First-principles data

At the RPBE against the same structure level, RhTe (P63/mmc) (compare: structure) shows a RPBE energy relative to the lower-energy structure reported for its trial of 56 meV atom⁻¹. At the RPBE against the same structure level, CaRh₂P₂ (I4/mmm) (compare: structure) shows a RPBE energy relative to the lower-energy structure reported for its trial of 36 meV atom⁻¹. At the RPBE against the same structure level, CaCu₄P₂ (R3̄m) (compare: structure) shows a RPBE energy relative to the lower-energy structure reported for its trial of 37 meV atom⁻¹. According to RPBE against the same structure, Heusler YPd₂In (compare: structure) has a RPBE energy relative to the lower-energy structure reported for its trial of 0.0 meV atom⁻¹. According to RPBE against the same structure, calcium fluoride (CaF₂) (Pnma) (compare: structure) has a RPBE energy relative to the lower-energy structure reported for its trial of 60 meV atom⁻¹.